At the r2SCAN level, an oxygen interstitial defect in TiTaN2 (I41/amd) (lowest-energy site, O coordinated by 2 Ti, 2 Ta and 4 N) (remark: the real crystal is probably full of vacancies, unlike this ideal one) shows a closest O-Ti contact of 1.92 Å, a closest O-Ta contact of 2.00 Å, a closest O-N contact of 2.18 Å and a distance between the O atom and the closest N site of the perfect lattice of 1.71 Å.
According to r2SCAN, the bound O–vacancy pair, with the vacancy on the N site, in Ti2CN (I41/amd) (oxygen with 6 Ti in its first coordination shell) has a closest O-Ti contact of 2.22 Å and a distance from O to the nearest ideal N lattice site (vacant) of 0.00 Å.